DFT results

| Formula | Space group | Case | Functional | Remark | Result |
|---|---|---|---|---|---|
| Zr₂AgCu | P4mm | - | PET-OMat-S (machine-learned potential) | - | atomic volume 18.9 Å3/atom |
| CrNb₂CN₂ | Immm | +1.5% biaxial strain in the (010) plane | DFT-HSE06 | - | net magnetic moment μ 0.00 μB per atom |
| Sn2GeSTe2 | P3m1 | - | TASK | - | hole effective mass (harmonic mean over directions) 1.634 m_e |
| SnSeTe | P-3m1 | -3% biaxial strain in the (0001) plane | DFT (LDA) | doubtful | strain energy 2.075 meV/atom |
| InMnP | P4/nmm | on the lattice of MgMnP | r²SCAN+rVV10 | - | net magnetic moment μ 0.50 μB per atom |
| Ta3Nb3Ir2 | Pmm2 | - | DFT (LDA) | doubtful: it includes the strain energy of another functional's geometry | formation enthalpy -0.43 eV atom⁻¹ |
| ZrCr2 | Fd-3m | on the lattice of TaCr2 | SCAN+rVV10 | - | net magnetic moment μ 0.00 μB per atom |
| TiSnS₄ | P-3m1 | - | MACE-MPA-0+D3(BJ) (machine-learned potential) | - | atomic volume 20.3 Å3/atom |